1. Mo$_{2}$O$_{13}$P$_{3}$ (Cc): r²SCAN+U spin splitting between the valence band edges 1.05 eV, absolute difference between majority- and minority-spin CBM energies 0.07 eV
2. Zr$_{6}$FeBr$_{14}$ (Cmce): r²SCAN+rVV10 single-crystal elastic constant C11 49.6 GPa, single-crystal elastic constant C12 9.7 GPa, single-crystal elastic constant C13 16.6 GPa, single-crystal elastic constant C22 37.6 GPa, single-crystal elastic constant C23 18.3 GPa, single-crystal elastic constant C33 41.1 GPa
3. AlMgLiH$_{6}$ (P321): DFT (r2SCAN) aluminum 3p occupation number per atom 2.1, aluminum 3p band centre (filled states only, valence band top at zero) -2.97 eV, hydrogen 1s occupation number per atom 1.4, hydrogen 1s band centre (filled states only, valence band top at zero) -2.12 eV
4. RhCdRbCl$_{6}$ (P312): r²SCAN+rVV10 Rb-site V$_{zz}$ -3.62 ×10²¹ V/m², quadrupole asymmetry parameter for rubidium 0.00, magnitude of the Rb quadrupole coupling constant 11.7 MHz, highest-frequency Rb NQR line 5.85 MHz, Cd-site V$_{zz}$ 3.29 ×10²¹ V/m², quadrupole asymmetry parameter for cadmium 0.00
5. Cu$_{3}$AsSe$_{2}$S$_{2}$ (Fmm2): DFT (r2SCAN) ratio of bulk modulus to shear modulus 2.42, longitudinal sound velocity 4.72 km/s, shear-wave speed c$_{s}$ 2.44 km/s, mean sound velocity v$_{m}$ 2.73 km/s, T$_{Debye}$ 301 K, minimum lattice thermal conductivity 0.73 W/(m·K)
6. AlZn$_{6}$AuBa$_{2}$ (C2/m): DFT (r2SCAN) imaginary part of the interband dielectric function at 3 eV 12, imaginary part of the interband dielectric function at 5 eV 3.9
7. Ag$_{2}$PdLa (Cmcm): DFT (r2SCAN) calculated band gap 0.00 eV
8. MoBaO$_{3}$ (P4/mmm): DFT (r2SCAN) Néel point 566 K, mean-field transition temperature T$_{MF}$ 743 K, Weiss temperature -375 K, bandwidth of spin-wave excitations 292 meV, maximum magnon velocity 99 km/s, min. magnon speed 55 km/s
9. SnIn$_{2}$Pt$_{2}$IrY$_{3}$ (Amm2): DFT (r2SCAN) (remark: metallic, and in good metals electrons carry most of the heat) ratio of bulk modulus to shear modulus 2.76, longitudinal sound velocity 4.08 km/s, shear-wave speed c$_{s}$ 2.02 km/s, mean sound velocity v$_{m}$ 2.26 km/s, T$_{Debye}$ 242 K, minimum lattice thermal conductivity 0.58 W/(m·K)
10. Al$_{40}$Ba$_{21}$ (P31m): DFT (r2SCAN) reflectivity (450 nm) 55 %, reflectivity (550 nm) 54 %, reflectivity (633 nm) 54 %, reflectivity (650 nm) 54 %
11. barium bismuth oxide (R3): DFT (r2SCAN) barium 5p occupation number per atom 5.9, barium 5p band centre (filled states only, valence band top at zero) -11.31 eV, bismuth 6s occupation number per atom 1.4, bismuth 6s band centre (filled states only, valence band top at zero) -8.76 eV, bismuth 6p occupation number per atom 1.2, bismuth 6p band centre (filled states only, valence band top at zero) -3.82 eV
12. Nb$_{4}$GaTe$_{8}$ (R3m): r²SCAN+rVV10 modulus of rigidity 28.6 GPa, Young's modulus 74.3 GPa, Poisson's ratio 0.30, crystal density 6.92 g/cm^3, hydrostatic bulk modulus 61.9 GPa, universal anisotropy 0.28
13. PtPd$_{2}$Ni$_{2}$ (Immm): DFT (r2SCAN) ΔE$_{f}$ -0.04 eV per atom
14. In$_{2}$PdSr (Cmcm): DFT (r2SCAN) ΔE$_{f}$ -0.70 eV per atom
15. GaNaP$_{2}$Se$_{6}$ (P-31c): r²SCAN+rVV10 DOS effective mass m$_{d}$* of the conduction band 0.27 m₀, conduction-band effective DOS at room temperature 3.5e+18 per cm³, energy difference between the first and second conduction bands 0.62 eV, hole effective mass 3.3 m₀, density of states effective mass of holes 8.9 m₀, N$_{v}$ at room temperature 6.7e+20 per cm³
16. Zn$_{2}$PbF$_{6}$ (P-31m): r²SCAN shifted to the HSE06 gap refractive index for 589 nm light polarised normal to the c axis 1.63, c-axis refractive index at 589 nm 1.64